{"formula": "asymmetric Σ17 GB (1 -5 5)∥(-7 -1 1) in bcc Mo, θ = 61.9°, with O on an interstitial site", "case": "site ranked 13 of 60 by stability with a machine-learned interatomic potential (1 = most stable), 0.71 solute atoms/nm²", "xc": "PBEsol + Landauer transport", "remark": "the same calculation in r2SCAN missed its lab check on pure metals' clean boundaries", "ΔRA relative to the clean boundary [fΩ m²]": 0.051, "resistance-area product [fΩ m²]": 0.950, "mean electron reflection probability for incidence from the (1 -5 5) grain [%]": 53.0, "mean electron reflection probability for incidence from the (-7 -1 1) grain [%]": 55.3, "area-normalised Landauer conductance, G/A [×10¹⁵ S/m²]": 0.5701}
{"formula": "Ta at the Σ5 [001] symmetric tilt grain boundary with (310) boundary plane in fcc Cu", "case": "substitutional (Cu replaced), solute loading 2.47 atoms per nm²", "xc": "PBEsol + Landauer transport", "remark": "the same calculation in r2SCAN missed its lab check on pure metals' clean boundaries; may not be converged", "ΔRA relative to the clean boundary [fΩ m²]": 0.402, "resistance-area product [fΩ m²]": 0.553, "average electron reflection coefficient [%]": 38.8, "area-normalised Landauer conductance, G/A [×10¹⁵ S/m²]": 0.7022}
{"formula": "O on an interstitial site of the asymmetric 53° grain boundary (12,-10,-2,3)/(-4,-6,10,13) of hcp Ru", "case": "site ranked 153 of 161 by stability with a machine-learned interatomic potential (1 = most stable), 0.77 solute atoms/nm²", "xc": "LAK + Landauer transport", "remark": "the same calculation in r2SCAN missed its lab check on pure metals' clean boundaries", "ΔRA relative to the clean boundary [fΩ m²]": 0.056, "resistance-area product [fΩ m²]": 0.851, "mean backscattering probability for electrons from the (12 -10 -2 3) grain [%]": 54.0, "mean backscattering probability for electrons from the (-4 -6 10 13) grain [%]": 60.9, "area-normalised Landauer conductance, G/A [×10¹⁵ S/m²]": 0.6752}
{"formula": "substitutional S on the Ru site of the Σ9(221)[1-10] symmetric tilt grain boundary in CsCl-type RuAl", "case": "areal solute density 3.75 atoms/nm²", "xc": "PBEsol + Landauer transport", "remark": "the same calculation in r2SCAN missed its lab check on pure metals' clean boundaries; the solute changed the boundary's structure; may not be converged", "ΔRA relative to the clean boundary [fΩ m²]": 0.806, "resistance-area product [fΩ m²]": 1.63, "average electron reflection coefficient [%]": 69.2, "area-normalised Landauer conductance, G/A [×10¹⁵ S/m²]": 0.4255}
{"formula": "C impurity at the fcc Rh Σ9 (221)[1-10] symmetric tilt GB", "case": "interstitial, 4.62 solute atoms/nm²", "xc": "r2SCAN + Landauer transport", "remark": "this method missed its lab check on pure metals' clean boundaries; may not be converged", "ΔRA relative to the clean boundary [fΩ m²]": 0.126, "resistance-area product [fΩ m²]": 0.531, "average electron reflection coefficient [%]": 54.5, "area-normalised Landauer conductance, G/A [×10¹⁵ S/m²]": 1.027}